* methylated amorphous SiO2 (a model of SiOCH), with 2.8 Si-CH3 and 1.4 OH per nm², full inhibitor layer of butylamine (bound by BuNH2 + OH* → C4H10N* + H2O), 1.45 nm² cell, 0.7 molecules per nm²: r²SCAN+rVV10 (remark: another form might fill its gaps; one patch of a glass that a learned potential made; the slab may have a lower form; this layer may not form) fraction of the surface covered by the molecules' van der Waals spheres 0.22, diameter of the widest opening 9.0 Å, mean height of the molecules' top atoms above the surface 0.9 Å
* W(110) (clean surface), inhibitor layer of benzotriazole (bound by benzotriazole → C6H5N3*), in-plane cell area 1.48 nm², areal density of 0.7 molecules/nm²: r²SCAN+rVV10 (remark: sensitive to the site) fraction of the surface covered by the molecules' van der Waals spheres 0.30, diameter of the widest opening 7.4 Å, mean height of the molecules' top atoms above the surface 2.9 Å
* Cu(111) (clean surface), inhibitor layer of imidazole (bound by imidazole → C3H3N2* + ½ H2), in-plane cell area 1.48 nm², areal density of 0.7 molecules/nm²: r²SCAN+rVV10 fraction of the surface covered by the molecules' van der Waals spheres 0.13, diameter of the widest opening 10.2 Å, mean height of the molecules' top atoms above the surface 4.9 Å